Simulation summary

AlNi8 in I4/mmm | DFT-PBEsol | net magnetization 0.32 μ_B/atom
AuCr2Se4 in Fd-3m, ferromagnetic alignment | MVS | highest spin moment of any atom 3.166 μB
TiMgN2 in R-3m | DFT-PBEsol | average volume per atom 9.7 Å³/atom
BaSeCl in C2/m | hybrid DFT (HSE06) | calculated bandgap 2.88 eV
BaSr3Ca4Bi4S2 in Amm2 | MS2 (remark: doubtful: it includes the strain energy of another functional's geometry) | ΔEf -1.32 eV atom⁻¹
SrLa2SnO6 in R3, +2% biaxial strain in the (0001) plane, other dimensions held | DFT-PBEsol | E(ε) − E(0) 11.42 meV/atom | mean in-plane stress (negative in compression) 5.923 GPa
Sn6H16O4P2 in P-1, -0.75% biaxial strain in the (100) plane | rVV10 (remark: doubtful: it relaxed to a cell whose proportions differ from the given one's by over 8%) | average volume per atom 15.0 Å³/atom
ScBaTe2F in P4/mmm | WC | average volume per atom 27.6 Å³/atom
ordered Mg0.25Hg0.75S in P-43m | hybrid DFT (HSE06) | calculated direct band gap 1.330 eV | directional harmonic mean hole mass ⟨1/mh*⟩⁻¹ 0.316 mₑ | VRH shear modulus G 18.42 GPa | Hill Young's modulus EH 50.06 GPa | stiffness matrix element C11 72.89 GPa | stiffness matrix element C12 52.43 GPa
Bi2MgBa2 in Cmc21, uniaxial [010] strain of -1.6% | hybrid DFT (HSE06) | calculated bandgap 0.94 eV
Pb2Se3 in R-3c, (0001) plane strained biaxially by -1% | vdW-DF | calculated bandgap 0.00 eV
FeNb8 in Fmmm, P = 4 GPa | BLYP | calculated bandgap 0.00 eV
C6H4F4Br2As2 in P-1 | r2SCAN+D3(BJ) | me* 2.16 mₑ
CaCsSbCl6 in P312, (0001) plane strained biaxially by -0.5% | optB88-vdW | average volume per atom 35.1 Å³/atom
FeRh4 in R-3m | PBEsol+DMFT | maximum PM-phase persistent d-shell moment 2.200 μB | largest instantaneous d-electron local moment 2.643 μB
InZnPd4Sc2 in R-3m, (11-20) plane strained biaxially by +0.75% | DFT (r2SCAN) | relative change in the (11-20) interplanar spacing -0.737 %
Ga2ZnCuZr4 in R-3m | PET-OMat-S (machine-learned potential) | ΔEf -0.36 eV atom⁻¹
copper gallium sulfide (CuGaS2) in F-43m | PBEsol+D3(BJ) (remark: doubtful: it includes the strain energy of another functional's geometry) | relative energy vs. P-4m2 ordering 91.20 meV/atom
AuPtO2 in P2/m, uniaxial [001] strain of -3% | hybrid DFT (HSE06) | calculated bandgap 0.00 eV
ordered In0.75Ga0.25Te, nanosheet, -0.75% uniaxial strain along the shortest lattice vector | DFT (r2SCAN) | cell length a 4.238 Å | unit-cell edge length b 7.419 Å | avg. NN distance rNN 2.734 Å | thickness between the outermost atoms 5.543 Å | shortest Ga nearest-neighbour distance 2.636 Å | maximum first-shell Ga–neighbour separation r_max 2.715 Å
InB3P3As in Cm, (001) plane strained biaxially by +1% | GFN1-xTB (tight binding) | DOS near EF (about ±0.2 eV) 0.032 states/eV per atom
CuMn4Nb5 in P4/mmm | DFT (r2SCAN) | ρ 8.642 g/cm^3 | avg. NN distance rNN 2.644 Å | cell length a 3.057 Å | cell length c 15.38 Å | avg. 1NN shell distance (Nb site) 2.794 Å
magnesium chloride (MgCl2), nanosheet | DFT (LDA) | calculated direct band gap 6.044 eV
ordered IrAl0.5Ga0.5 in Fm-3m | DFT-PBEsol | ΔEf -0.65 eV atom⁻¹